Calculated properties

When interstitial O in a stack of amorphous HfO2 and amorphous SiO2 between TiN(001) electrodes with 1.7 more O per nm² (4.2 Å from the electrode's outer plane at interface 1 (with the amorphous HfO2), in the amorphous HfO2, 8.6×10¹³ per cm²) is calculated with r2SCAN (remark: one site in one model; the defect moves or rebonds away from this site; includes a wider rearrangement of the stack; another form of the defect shifts it differently; only its sign was checked against measurements), the electron barrier shift (positive for an increase in effective work function) is 0.18 eV. We ran HSE06 on interstitial N in a stack of amorphous ZrO2 between TiN(001) electrodes with 5.2 more O per nm² (0.9 Å from the electrode's outer plane at interface 1, 8.6×10¹³ per cm²) (remark: one site in one model; only its sign was checked against measurements) and found that its electron barrier shift (positive for an increase in effective work function) is -0.07 eV. We ran HSE06 on a Ta vacancy in a stack of amorphous SiO2 between TaN(001) electrodes with 4.0 more O per nm² (electrode plane in contact with the oxide, interface 1, first shell of 5 N + 1 O, defect coverage 8.0×10¹³ cm⁻²) (remark: one site in one model; includes another atom's leaving its site; only its sign was checked against measurements) and found that its electron barrier shift (positive for an increase in effective work function) is -0.08 eV. We ran HSE06 on Y_Hf in the TiN(001)/m-HfO2(010)/TiN(001) stack with 3.7 excess O per nm² (2.8 Å from the electrode's outer plane at interface 1, at a site bonded to 6 O, 9.4×10¹³ per cm²) (remark: one site in one model; only its sign was checked against measurements) and found that its electron barrier shift (positive for an increase in effective work function) is 0.26 eV.